- Cl-terminated Si(100)-(2×1) (one Cl per dimer atom), F atom (bonded to Si of the surface; F-surface Si 1.64 Å) of reacted F2 (split into 2 × F (on Si)), adsorbate coverage of 0.85 per nm²: r2SCAN ΔSCF on r2SCAN+rVV10 geometries (remark: not checked against measurements; other products may be lower) F 1s binding energy shift relative to F bonded to F in gas-phase F2 -4.94 eV, F 1s initial-state shift vs F bound to F in gaseous F2 -1.36 eV, final-state relaxation contribution to the F 1s chemical shift referenced to F bonded to F in the free F2 molecule -3.58 eV